An O atom (bonded to 4 Zn; 3.15 Å from the defect) at interstitial H (charge +1; as a hydroxyl; nearest metals Ga at 2.3 Å, Zn at 2.6 Å, Zn at 2.6 Å, Ga at 3.1 Å and Zn at 3.1 Å) in amorphous Ga-Zn oxide (Ga:Zn = 2:1) was studied in r2SCAN (remark: not checked against measurements; a learned potential made the glass; without the cell's charged background, about 0.2 eV higher per unit of positive charge; with the core hole its sign may differ), where its initial-state O 1s binding-energy shift (relative to its element's mean in the defect-free film) equals -0.12 eV and its initial-state O 1s binding-energy shift (relative to the same atom without the defect) equals 0.25 eV.